{"compound": "GeO", "space_group": "Pmn21", "system": "sheet, 1 layer", "method": "HISS", "theoretical band gap [eV]": 4.25}
{"compound": "monoclinic WTa4Se10", "space_group": "Cm, monoclinic", "system": "free-standing 2D crystal, 1L", "method": "rVV10", "cleavage energy [J/m²]": 0.47}